Compound, Symmetry, Method, Average volume per atom [Å³ per atom]
MgPt2In, "Fm-3m, No. 225", r²SCAN, 16.6